First-principles data

rhombohedral Pt₂CuIn₄ intermetallic (R3̄m) / HSEsol / density of states within about 0.2 eV of the Fermi level 0.377 states/eV per atom
tetragonal calcium gold germanide Ca₅Au₄Ge(101) surface (P4/mmm), 10.4 Å film / HSEsol / density of states within about 0.2 eV of the Fermi level 0.415 states/eV per atom